Calculated properties

r²SCAN run on MnGaGe in No. 139 finished: ħω_p = 5.02 eV, r.m.s. Fermi speed = 5.26 ×10⁵ m/s, product of resistivity and mean free path = 12.0 ×10⁻¹⁶ Ω m², smallest intraband plasma frequency = 4.70 eV, maximum plasma energy ħω_p = 5.17 eV, resistivity–mean free path product along the best axis = 11.3 ×10⁻¹⁶ Ω m²
r²SCAN run on ScNiRuIn in F-43m finished: spectral position of the reflectivity minimum = 600 nm, dip reflectance = 45 %
r²SCAN run on Gd2MgTl in Fm-3m finished: DOS at EF with SOC = 0.17 per eV per atom
r²SCAN run on Ba3Fe2WO9 in P-3m1 finished: mean atomic spin moment of iron including its induced spin density = 4.72 μ_B
r2SCAN + SOC run on Rb2ZrSeS2 in Cmcm finished: valence-band spin splitting Δv = 0.00 meV, spin-splitting parameter α of the valence band = 0.00 eV Å, spin-orbit-induced spin splitting in the conduction band = 0.00 meV, spin-splitting coefficient α for conduction electrons = 0.00 eV Å
r2SCAN+U run on BaMn(AsO4)2 in C2/m finished: Pugh ratio (K/G) = 1.49, longitudinal sound velocity = 5.20 km s⁻¹, transverse acoustic velocity = 3.09 km s⁻¹, Debye velocity = 3.42 km s⁻¹, T_Debye = 423 K, minimum lattice contribution to the thermal conductivity = 1.1 W/mK
r²SCAN run on ordered ScMg0.5Zn0.5 in No. 123 finished: ε″ (interband, 0.5 eV) = 62, ε″ (interband, 0.75 eV) = 32, ε″ (interband, 1 eV) = 41, ε″ (interband, 1.25 eV) = 26, ε″ (interband, 1.5 eV) = 22, ε″ (interband, 2 eV) = 15
r²SCAN run on ZrTi2Co3 in No. 123 finished: average atomic basin volume of zirconium from Bader analysis = 14.2 Å³, average atomic basin volume of titanium from Bader analysis = 10.0 Å³, average atomic basin volume of cobalt from Bader analysis = 17.2 Å³
r2SCAN+rVV10 run on C16H36Ag2N8O8 in No. 2 finished: Pugh ratio (K/G) = 2.50, longitudinal sound velocity = 3.72 km s⁻¹, transverse acoustic velocity = 1.90 km s⁻¹, Debye velocity = 2.13 km s⁻¹, T_Debye = 317 K, minimum lattice contribution to the thermal conductivity = 1.0 W/mK
r2SCAN+rVV10 run on TlMnNbTe3 in No. 11 finished: orbital-resolved DOS at EF for Tl 6s (eV⁻¹ per Tl atom) = 0.021, orbital-resolved DOS at EF for Tl 6p (eV⁻¹ per Tl atom) = 0.043, orbital-resolved DOS at EF for Mn 3d (eV⁻¹ per Mn atom) = 0.19, orbital-resolved DOS at EF for Nb 4d (eV⁻¹ per Nb atom) = 0.50, orbital-resolved DOS at EF for Te 5s (eV⁻¹ per Te atom) = 0.002, orbital-resolved DOS at EF for Te 5p (eV⁻¹ per Te atom) = 0.16
r2SCAN+rVV10 shifted to the HSE06 gap run on YCuSnTe2Se in Cmcm finished: a-axis refractive index at 589 nm = 5.43, refractive index along the b axis at 589 nm = 4.97, n (E ∥ c, λ = 589 nm) = 5.26
r²SCAN run on Pt2Ge3 in No. 167 finished: computed Eg^SOC = 0.00 eV
r2SCAN+rVV10 run on AlSCl in No. 12 finished: effective mass of electrons = 0.53 m₀
r²SCAN run on Y2ZnGa9 in No. 123 finished: reflectivity at 450 nm = 79 %, reflectivity at 550 nm = 77 %, reflectivity at 633 nm = 76 %, reflectivity at 650 nm = 76 %
r2SCAN+rVV10 run on Ba8AgO2 in C2/c finished: silver electric field gradient (Vzz) = -1.08 ×10²¹ V/m², ηQ(Ag) = 0.66, oxygen electric field gradient (Vzz) = -0.58 ×10²¹ V/m², ηQ(O) = 0.91, absolute value of eQV_zz/h at the oxygen nucleus = 0.357 MHz, highest zero-field quadrupole resonance frequency of the O nuclei = 0.096 MHz
r²SCAN run on MgZr3NiIr2Al2 in No. 38, Ir-193 Moessbauer spectrometry finished: Ir IS vs. Ir metal = 2.08 mm/s
r2SCAN+rVV10 run on C12H11NO3 in P-1 finished: C11 = 14.8 GPa, C12 = 6.6 GPa, C13 = 8.6 GPa, C22 = 34.4 GPa, C23 = 10.3 GPa, C33 = 20.4 GPa
r²SCAN run on ordered Hf0.5Zr0.5Zn in No. 123 finished: average interband dielectric loss factor ε″ over the 800–2500 nm band = 33
r2SCAN+U+rVV10 shifted to the HSE06 gap run on Rb2KMn3Br9 in R-3m finished: optical absorption edge at 1 μm⁻¹ (direct transitions only) = 4.65 eV, computed absorption onset relative to the band gap = 0.10 eV, optical absorption edge at 10 μm⁻¹ (direct transitions only) = 5.02 eV, optical absorption coefficient for vertical transitions at a wavelength of 589 nm = 0.00 per μm, maximum theoretical PV efficiency for a 0.5-micrometer-thick absorber (direct absorption only) = 0.0 %
r2SCAN+rVV10 run on GdYbSe3 in No. 63 finished: formation enthalpy = -2.02 eV per atom
r²SCAN run on Na5TlS4 in No. 11 finished: computed Eg^dir = 1.81 eV, computed Eg^SOC = 1.82 eV
r2SCAN+rVV10 run on BaSm2Te4 in No. 62 (remark: 4f levels left out) finished: computed Eg^dir = 1.03 eV, computed Eg^SOC = 0.82 eV, computed direct band gap with SOC = 0.82 eV
r2SCAN+U run on CrPa(AsO4)2 in No. 8 finished: net magnetic moment μ = 0.25 μ_B/atom
r²SCAN run on Rh5CuAl6 in No. 71 finished: spectral position of the reflectivity minimum = 390 nm, dip reflectance = 33 %